Relaxed structures from a DFT study of W on Si's site at the Lomer edge dislocation in Si (Fd-3m)

They can include metastable forms and reference structures, such as a clean host or a free molecule. Learned potentials proposed many of the starting structures, and made any amorphous part.

The defect in the dipole's cell (Si559W, net moment 2 μB), relaxed in r2SCAN:
560
Lattice="19.118 -19.3038 -1.9265 19.1181 19.3038 1.9234 0 0 15.3992" pbc="T T T"
Si 26.655 -0.585 -0.062
Si 19.125 -17.239 -0.001
Si 21.17 -15.866 -0.002
Si 17.293 -15.839 -0.002
Si 15.879 -11.68 -0.001
Si 19.616 -11.74 -0.002
Si 23.462 -11.734 -0.002
Si 12.114 -11.554 -0.001
Si 25.447 -10.372 -0.002
Si 10.186 -10.287 -0.001
Si 14.039 -10.291 -0.001
Si 17.772 -10.32 -0.001
Si 21.544 -10.347 -0.002
Si 8.274 -6.463 0
Si 12.115 -6.464 -0.001
Si 15.824 -6.307 -0.001
Si 19.531 -6.193 -0.001
Si 23.4 -6.164 0
Si 27.356 -6.037 -0.001
Si 31.281 -6.04 -0.002
Si 10.195 -5.229 -0.001
Si 6.492 -5.013 0
Si 13.899 -5.015 -0.001
Si 17.579 -4.814 -0.002
Si 21.397 -4.805 -0.002
Si 25.296 -4.737 0.001
Si 33.339 -4.74 -0.002
Si 29.318 -4.576 0
Si 9.004 -1.235 -0.001
Si 11.388 -1.235 0
Si 5.403 -0.757 0.001
Si 14.99 -0.757 0
Si 1.524 -0.701 0.002
Si 18.867 -0.701 0.003
Si 22.736 -0.673 0.002
Si 35.879 -0.659 0.002
Si 31.93 -0.531 0.005
Si 18.824 -18.591 1.923
Si 17.551 -14.487 1.92
Si 21.377 -14.496 1.921
Si 19.511 -13.11 1.921
Si 23.385 -13.138 1.921
Si 15.796 -13 1.917
Si 10.192 -9.005 1.923
Si 14.043 -9.007 1.924
Si 17.776 -8.983 1.923
Si 21.547 -8.955 1.922
Si 25.449 -8.936 1.922
Si 29.317 -8.93 1.922
Si 8.263 -7.737 1.925
Si 12.123 -7.739 1.923
Si 15.888 -7.62 1.924
Si 19.623 -7.562 1.923
Si 23.469 -7.57 1.922
Si 27.379 -7.487 1.922
Si 10.195 -3.984 1.924
Si 6.584 -3.712 1.924
Si 13.808 -3.714 1.924
Si 17.394 -3.457 1.923
Si 21.223 -3.433 1.923
Si 25.171 -3.327 1.923
Si 33.464 -3.343 1.923
Si 29.34 -3.104 1.923
Si 8.507 -2.469 1.924
Si 11.884 -2.47 1.924
Si 4.983 -2.093 1.925
Si 15.408 -2.094 1.923
Si 19.206 -2.052 1.923
Si 23.071 -2.023 1.923
Si 35.564 -2.021 1.922
Si 27.086 -1.889 1.923
Si 31.571 -1.894 1.923
W 26.439 1.05 1.923
Si 7.931 1.901 1.924
Si 12.475 1.901 1.924
Si 3.906 2.028 1.925
Si 16.515 2.028 1.923
Si 20.448 2.058 1.923
Si 24.237 2.088 1.923
Si 34.372 2.123 1.922
Si 30.69 2.533 1.923
Si 10.202 3.114 1.924
Si 6.027 3.345 1.924
Si 14.383 3.345 1.924
Si 18.38 3.438 1.923
Si 22.265 3.516 1.923
Si 26.476 3.589 1.922
Si 32.712 3.72 1.923
Si 28.876 3.995 1.923
Si 8.258 7.482 1.924
Si 12.139 7.481 1.924
Si 16.053 7.568 1.924
Si 19.897 7.567 1.923
Si 23.642 7.606 1.923
Si 27.379 7.742 1.923
Si 10.198 8.923 1.924
Si 14.068 8.93 1.924
Si 17.969 8.957 1.924
Si 21.75 8.974 1.923
Si 25.466 9.017 1.923
Si 23.683 13.003 1.923
Si 16.115 13.137 1.924
Si 19.982 13.108 1.924
Si 18.115 14.497 1.924
Si 21.928 14.493 1.924
Si 19.181 -17.247 3.847
Si 21.201 -15.866 3.847
Si 17.369 -15.842 3.847
Si 15.874 -11.685 3.844
Si 19.614 -11.742 3.846
Si 23.462 -11.734 3.846
Si 12.106 -11.562 3.844
Si 25.446 -10.372 3.846
Si 14.032 -10.297 3.846
Si 17.768 -10.323 3.846
Si 21.542 -10.348 3.846
Si 8.274 -6.463 3.85
Si 12.115 -6.464 3.848
Si 15.824 -6.306 3.849
Si 19.531 -6.194 3.847
Si 23.4 -6.164 3.845
Si 27.356 -6.038 3.846
Si 31.281 -6.04 3.847
Si 10.195 -5.23 3.849
Si 6.492 -5.014 3.849
Si 13.899 -5.016 3.848
Si 17.579 -4.814 3.848
Si 21.397 -4.806 3.848
Si 25.297 -4.737 3.844
Si 33.339 -4.741 3.848
Si 29.319 -4.576 3.845
Si 9.004 -1.234 3.848
Si 11.388 -1.235 3.848
Si 5.402 -0.758 3.849
Si 14.99 -0.757 3.846
Si 1.524 -0.701 3.847
Si 18.867 -0.702 3.844
Si 22.737 -0.673 3.843
Si 35.879 -0.66 3.843
Si 31.93 -0.531 3.841
Si 12.853 0.549 3.848
Si 7.541 0.55 3.849
Si 3.59 0.672 3.849
Si 16.804 0.671 3.848
Si 34.06 0.766 3.846
Si 30.431 1.233 3.846
Si 28.074 1.285 3.802
Si 10.199 4.574 3.849
Si 6.162 4.742 3.848
Si 14.238 4.741 3.848
Si 18.147 4.805 3.846
Si 25.702 4.919 3.764
Si 32.98 5.017 3.837
Si 29.273 5.244 3.829
Si 8.231 6.034 3.848
Si 12.167 6.033 3.848
Si 16.134 6.163 3.846
Si 20.006 6.2 3.846
Si 23.776 6.257 3.817
Si 31.205 6.466 3.839
Si 17.965 10.348 3.848
Si 21.739 10.315 3.846
Si 25.46 10.302 3.847
Si 14.066 10.366 3.848
Si 16.044 11.733 3.849
Si 19.89 11.737 3.848
Si 23.618 11.689 3.847
Si 12.137 11.816 3.849
Si 18.29 15.869 3.849
Si 22.115 15.85 3.848
Si 20.303 17.254 3.848
Si 10.191 -10.278 3.852
Si 26.655 -0.585 3.907
Si 20.69 0.708 3.852
Si 24.544 0.756 3.906
Si 21.974 4.833 3.861
Si 27.375 6.499 3.876
Si 23.657 7.591 5.746
Si 18.841 -18.59 5.773
Si 17.566 -14.486 5.772
Si 21.385 -14.495 5.772
Si 19.52 -13.108 5.772
Si 23.389 -13.136 5.771
Si 15.811 -12.995 5.771
Si 10.195 -8.999 5.776
Si 14.041 -9.011 5.772
Si 17.775 -8.986 5.772
Si 21.547 -8.956 5.771
Si 25.448 -8.937 5.771
Si 29.316 -8.931 5.771
Si 8.263 -7.736 5.775
Si 12.126 -7.736 5.775
Si 15.887 -7.623 5.772
Si 19.622 -7.564 5.772
Si 23.469 -7.57 5.77
Si 27.378 -7.487 5.771
Si 10.195 -3.983 5.773
Si 6.583 -3.712 5.773
Si 13.808 -3.712 5.772
Si 17.394 -3.454 5.771
Si 21.22 -3.436 5.773
Si 25.161 -3.349 5.773
Si 33.459 -3.338 5.77
Si 29.333 -3.126 5.776
Si 8.506 -2.468 5.773
Si 11.884 -2.469 5.773
Si 4.983 -2.091 5.774
Si 15.408 -2.091 5.771
Si 19.206 -2.048 5.771
Si 23.063 -2.022 5.774
Si 35.563 -2.017 5.77
Si 27.08 -1.931 5.809
Si 31.563 -1.887 5.77
Si 7.935 1.9 5.773
Si 12.457 1.899 5.773
Si 3.927 2.025 5.774
Si 16.465 2.025 5.772
Si 20.327 2.055 5.773
Si 24.121 2.132 5.785
Si 34.498 2.101 5.769
Si 27.612 2.45 5.767
Si 30.97 2.475 5.758
Si 10.196 3.112 5.773
Si 6.037 3.345 5.773
Si 14.355 3.344 5.773
Si 18.309 3.436 5.773
Si 22.13 3.468 5.779
Si 25.728 3.741 5.768
Si 32.895 3.718 5.764
Si 29.283 3.994 5.758
Si 8.258 7.481 5.773
Si 12.139 7.481 5.773
Si 16.054 7.567 5.771
Si 19.899 7.565 5.772
Si 27.374 7.774 5.79
Si 10.198 8.922 5.773
Si 14.069 8.929 5.772
Si 17.97 8.956 5.772
Si 21.759 8.962 5.759
Si 25.455 9.03 5.78
Si 23.683 13.002 5.772
Si 16.114 13.136 5.774
Si 19.981 13.108 5.772
Si 18.115 14.496 5.773
Si 21.928 14.493 5.772
Si 19.189 -17.246 7.698
Si 21.207 -15.864 7.698
Si 17.379 -15.84 7.698
Si 15.881 -11.683 7.699
Si 19.619 -11.74 7.697
Si 23.463 -11.734 7.697
Si 12.117 -11.559 7.699
Si 25.446 -10.372 7.697
Si 10.194 -10.281 7.699
Si 14.04 -10.293 7.699
Si 17.772 -10.321 7.698
Si 21.545 -10.347 7.696
Si 8.274 -6.461 7.699
Si 12.117 -6.46 7.698
Si 15.823 -6.308 7.697
Si 19.528 -6.196 7.697
Si 23.395 -6.171 7.698
Si 27.353 -6.043 7.698
Si 31.282 -6.044 7.698
Si 10.195 -5.228 7.699
Si 6.49 -5.013 7.698
Si 13.9 -5.013 7.698
Si 17.578 -4.814 7.696
Si 21.395 -4.808 7.698
Si 25.291 -4.748 7.701
Si 33.338 -4.739 7.696
Si 29.318 -4.584 7.702
Si 9.004 -1.236 7.698
Si 11.387 -1.236 7.699
Si 5.407 -0.759 7.699
Si 14.983 -0.759 7.697
Si 1.534 -0.705 7.699
Si 18.857 -0.706 7.698
Si 22.731 -0.664 7.696
Si 35.897 -0.665 7.696
Si 26.667 -0.537 7.703
Si 31.957 -0.541 7.698
Si 12.848 0.55 7.698
Si 7.543 0.55 7.699
Si 3.598 0.672 7.699
Si 16.793 0.672 7.698
Si 20.668 0.713 7.699
Si 24.533 0.775 7.697
Si 34.089 0.768 7.697
Si 28.128 1.244 7.701
Si 30.502 1.248 7.696
Si 10.196 4.573 7.698
Si 6.165 4.742 7.698
Si 14.227 4.741 7.698
Si 18.124 4.809 7.697
Si 21.936 4.826 7.7
Si 25.617 5.027 7.699
Si 33.001 5.02 7.691
Si 29.302 5.232 7.691
Si 8.231 6.034 7.698
Si 12.162 6.034 7.698
Si 16.121 6.166 7.698
Si 19.985 6.201 7.699
Si 23.693 6.313 7.696
Si 27.393 6.482 7.702
Si 31.22 6.471 7.695
Si 17.964 10.347 7.697
Si 21.741 10.309 7.687
Si 25.454 10.31 7.704
Si 14.066 10.365 7.698
Si 16.044 11.733 7.698
Si 19.892 11.733 7.692
Si 23.612 11.694 7.7
Si 12.137 11.815 7.698
Si 18.289 15.87 7.697
Si 22.113 15.852 7.696
Si 20.302 17.257 7.696
Si 18.841 -18.59 9.624
Si 17.566 -14.485 9.625
Si 21.385 -14.495 9.624
Si 19.52 -13.107 9.624
Si 23.389 -13.136 9.623
Si 15.811 -12.995 9.626
Si 10.195 -8.998 9.622
Si 14.042 -9.01 9.625
Si 17.774 -8.986 9.625
Si 21.545 -8.958 9.623
Si 25.447 -8.939 9.623
Si 29.316 -8.932 9.623
Si 8.262 -7.736 9.623
Si 12.126 -7.735 9.623
Si 15.887 -7.621 9.625
Si 19.621 -7.564 9.623
Si 23.466 -7.574 9.623
Si 27.377 -7.491 9.623
Si 10.195 -3.984 9.624
Si 6.583 -3.712 9.624
Si 13.807 -3.713 9.624
Si 17.392 -3.457 9.622
Si 21.22 -3.434 9.622
Si 25.166 -3.345 9.622
Si 33.463 -3.342 9.622
Si 29.319 -3.116 9.622
Si 8.506 -2.469 9.623
Si 11.884 -2.47 9.624
Si 4.984 -2.092 9.624
Si 15.406 -2.092 9.623
Si 19.202 -2.051 9.622
Si 23.063 -2.019 9.622
Si 35.568 -2.021 9.621
Si 27.064 -1.902 9.622
Si 31.568 -1.894 9.622
Si 7.936 1.9 9.624
Si 12.454 1.899 9.624
Si 3.931 2.025 9.624
Si 16.459 2.025 9.623
Si 20.317 2.058 9.622
Si 24.108 2.104 9.623
Si 34.511 2.102 9.622
Si 27.622 2.473 9.622
Si 30.995 2.481 9.623
Si 10.195 3.112 9.624
Si 6.039 3.345 9.624
Si 14.351 3.344 9.623
Si 18.3 3.439 9.623
Si 22.123 3.467 9.623
Si 25.707 3.724 9.622
Si 32.914 3.726 9.622
Si 29.304 3.994 9.623
Si 8.257 7.481 9.623
Si 12.136 7.481 9.623
Si 16.047 7.569 9.623
Si 19.886 7.569 9.623
Si 23.621 7.626 9.623
Si 27.383 7.757 9.623
Si 10.197 8.923 9.623
Si 14.065 8.931 9.623
Si 17.962 8.96 9.624
Si 21.734 8.988 9.623
Si 25.459 9.019 9.623
Si 23.677 13.008 9.622
Si 16.114 13.137 9.623
Si 19.984 13.101 9.622
Si 18.117 14.493 9.622
Si 21.924 14.497 9.622
Si 19.181 -17.246 11.55
Si 21.202 -15.865 11.549
Si 17.369 -15.842 11.549
Si 23.461 -11.735 11.549
Si 25.446 -10.373 11.549
Si 10.191 -10.277 11.546
Si 21.542 -10.348 11.549
Si 8.274 -6.463 11.549
Si 12.115 -6.463 11.55
Si 15.825 -6.305 11.549
Si 19.529 -6.194 11.547
Si 23.395 -6.17 11.547
Si 27.353 -6.042 11.546
Si 31.281 -6.042 11.546
Si 10.195 -5.229 11.549
Si 6.491 -5.013 11.549
Si 13.899 -5.014 11.55
Si 17.579 -4.812 11.549
Si 21.396 -4.807 11.546
Si 25.291 -4.748 11.543
Si 33.337 -4.738 11.549
Si 29.318 -4.584 11.543
Si 9.004 -1.236 11.548
Si 11.387 -1.237 11.549
Si 5.407 -0.759 11.55
Si 14.983 -0.759 11.548
Si 18.857 -0.706 11.548
Si 22.73 -0.664 11.549
Si 35.897 -0.665 11.547
Si 26.667 -0.537 11.541
Si 31.957 -0.541 11.547
Si 12.848 0.55 11.549
Si 7.543 0.55 11.549
Si 3.598 0.672 11.55
Si 16.793 0.672 11.548
Si 20.667 0.713 11.546
Si 24.533 0.775 11.548
Si 34.089 0.767 11.546
Si 28.128 1.244 11.544
Si 30.502 1.248 11.55
Si 10.196 4.573 11.549
Si 6.165 4.742 11.549
Si 14.227 4.741 11.549
Si 18.124 4.809 11.549
Si 21.936 4.825 11.545
Si 25.617 5.027 11.546
Si 8.231 6.034 11.549
Si 12.161 6.034 11.549
Si 16.12 6.166 11.549
Si 19.985 6.201 11.547
Si 23.693 6.313 11.549
Si 27.393 6.482 11.544
Si 31.22 6.471 11.549
Si 25.454 10.311 11.542
Si 14.067 10.364 11.549
Si 16.042 11.735 11.55
Si 23.612 11.695 11.545
Si 12.138 11.812 11.549
Si 18.292 15.867 11.548
Si 22.115 15.851 11.549
Si 20.305 17.256 11.549
Si 15.874 -11.685 11.553
Si 19.614 -11.741 11.55
Si 12.105 -11.562 11.553
Si 14.032 -10.297 11.551
Si 17.768 -10.323 11.551
Si 1.533 -0.704 11.55
Si 33.002 5.02 11.553
Si 29.302 5.232 11.554
Si 17.963 10.349 11.55
Si 21.74 10.311 11.558
Si 19.891 11.735 11.554
Si 27.079 -1.931 13.435
Si 18.825 -18.591 13.474
Si 17.55 -14.487 13.476
Si 21.376 -14.496 13.474
Si 19.51 -13.11 13.475
Si 23.384 -13.138 13.473
Si 15.796 -13 13.48
Si 10.192 -9.004 13.475
Si 14.043 -9.007 13.473
Si 17.776 -8.982 13.473
Si 21.548 -8.955 13.473
Si 25.449 -8.936 13.473
Si 29.316 -8.93 13.472
Si 8.263 -7.737 13.474
Si 12.123 -7.739 13.474
Si 15.888 -7.62 13.473
Si 19.624 -7.561 13.473
Si 23.469 -7.569 13.474
Si 27.378 -7.487 13.473
Si 10.195 -3.984 13.474
Si 6.583 -3.712 13.475
Si 13.808 -3.712 13.475
Si 17.394 -3.454 13.474
Si 21.22 -3.435 13.472
Si 25.161 -3.349 13.471
Si 33.458 -3.337 13.475
Si 29.332 -3.125 13.468
Si 8.507 -2.468 13.474
Si 11.884 -2.469 13.475
Si 4.983 -2.091 13.475
Si 15.408 -2.091 13.474
Si 19.206 -2.048 13.474
Si 23.063 -2.021 13.471
Si 35.562 -2.016 13.474
Si 31.563 -1.886 13.475
Si 7.936 1.9 13.474
Si 12.457 1.899 13.474
Si 3.927 2.026 13.475
Si 16.465 2.025 13.474
Si 20.327 2.055 13.472
Si 24.121 2.132 13.46
Si 34.498 2.101 13.474
Si 27.613 2.45 13.479
Si 30.97 2.474 13.488
Si 10.196 3.112 13.474
Si 6.037 3.345 13.474
Si 14.355 3.344 13.474
Si 18.309 3.436 13.474
Si 22.13 3.467 13.467
Si 25.728 3.74 13.477
Si 32.895 3.718 13.48
Si 29.283 3.993 13.487
Si 8.257 7.481 13.474
Si 12.139 7.481 13.475
Si 16.054 7.567 13.475
Si 19.898 7.565 13.474
Si 23.656 7.591 13.498
Si 27.374 7.774 13.455
Si 10.198 8.922 13.475
Si 14.069 8.929 13.475
Si 17.97 8.956 13.475
Si 21.759 8.963 13.486
Si 25.455 9.031 13.465
Si 23.682 13.003 13.474
Si 16.113 13.139 13.475
Si 19.98 13.109 13.476
Si 18.114 14.499 13.475
Si 21.928 14.495 13.474
Si 24.544 0.755 15.339
Si 12.853 0.549 15.398
Si 7.541 0.55 15.399
Si 3.591 0.672 15.4
Si 16.804 0.671 15.397
Si 20.691 0.708 15.393
Si 34.06 0.767 15.398
Si 30.431 1.233 15.4
Si 28.075 1.283 15.442
Si 10.199 4.574 15.399
Si 6.162 4.742 15.399
Si 14.238 4.741 15.399
Si 18.147 4.806 15.4
Si 21.973 4.833 15.385
Si 32.98 5.017 15.407
Si 29.273 5.244 15.416
Si 8.231 6.034 15.399
Si 12.167 6.033 15.4
Si 16.134 6.163 15.401
Si 20.006 6.201 15.4
Si 23.775 6.257 15.428
Si 27.375 6.499 15.369
Si 31.205 6.466 15.405
Si 17.965 10.348 15.399
Si 21.739 10.315 15.4
Si 25.46 10.302 15.398
Si 14.066 10.366 15.399
Si 16.044 11.733 15.399
Si 19.89 11.737 15.399
Si 23.618 11.689 15.398
Si 12.136 11.816 15.399
Si 18.287 15.872 15.401
Si 22.114 15.852 15.399
Si 20.302 17.257 15.399
Si 25.702 4.919 15.48
